Calculated properties

Formula & Symmetry & System & Functional & Work function [eV] \\
\hline
La9Ga4 & I4/m & (1 1 0) slab, 8.6 Å film & DFT-r2SCAN & 2.95 \\
CuGeP2 & I-42d & (1 1 0) slab, 5.6 Å film & DFT-r2SCAN & 5.35 \\
Ba8Sr6Ir & R-3 & (11-20) slab, 11.4 Å film & DFT-r2SCAN & 2.42 \\
HfNb6Mo2 & C2/m & (0 0 1) slab, 9.3 Å film & DFT-HSE06 & 3.54 \\
Hf2Ti2BiSb & I4mm & (100) surface, 7.9 Å film & r2SCAN+SOC & 3.98 \\
MoNiB2 & - & (001) film, about 13 Å thick (on the ordered crystal's own axes), with Pt for the outermost Ni & DFT-PBEsol & 5.16 \\
HfNiSi2 & P4/nmm & (1 0 0) slab, 14.6 Å film & r2SCAN+rVV10 & 4.51 \\
PdAu2Sn2Sb2 & C2/m & (110) surface, 7.9 Å film & DFT-r2SCAN & 4.50 \\
YTaN2 & R-3m & (10-10) slab, 4.6 Å film & N12 & 3.28 \\
Zr2Ag3 & I4/mmm & (110) surface, 7.1 Å film & DFT-r2SCAN & 3.95 \\
PtNiSi & P4/nmm & (1 0 0) slab, 12.4 Å film & DFT-r2SCAN & 4.94 \\
Ba3Mg2 & P4/mmm & (1 1 0) slab, 6.0 Å film & DFT-PBEsol & 2.41 \\